3C-carborundum (No. 216), Hf(C) center, charge +2, Hf relaxed off the site, like an interstitial beside a vacancy / DFT (r2SCAN) / Hf off-site displacement Δr: 1.33 Å
baddeleyite-type hafnium dioxide, Co(i) center, charge 0, spin 1/2, about C1 symmetry, nucleus: O with 1 Co at 2.01 Å and 3 Hf at 2.12 to 2.16 Å, 2.01 Å from the atom with the most spin / PBEsol on HSE06 geometries / isotropic hyperfine parameter a for ¹⁷O: -5.18 MHz / ¹⁷O dipolar hyperfine coupling T (A∥ = a_iso + 2T): -2.29 MHz / ¹⁷O NQCC: -1.94 MHz / N↑ − N↓ in the atom's Voronoi cell: 0.007 electrons
the gas-phase reaction ScCp2(SiH3) → ScCp2 + SiH3 / a collision-limit estimate on ωB97M-V//PBE0-D3(BJ) (remark: not checked against measurements) / upper-bound log10 k(p→∞) at 200 °C, with k in s⁻¹: -8.7 / upper-bound log10 k(p→∞) at 300 °C, with k in s⁻¹: -4.1 / upper-bound log10 k(p→∞) at 400 °C, with k in s⁻¹: -0.9
loss of OH from GeH(OH)2 to give GeH(OH) in the gas phase / ωB97M-V//ωB97X-D3(BJ) (remark: not checked against measurements) / BDE at 0 K: 2.67 eV